{"formula": "diamond cubic Si", "case": "Si_i defect, charge -1, spin 1/2, about C2v symmetry, nucleus: Si with 4 Si at 2.29 to 2.46 Å, part of the defect and with the most spin, mean of 2 alike", "xc": "r²SCAN on HSE06 geometries", "remark": "probably depends on the cell's size; sensitive to the k-mesh", "net spin on the atom (in its Voronoi cell) [electrons]": 0.133}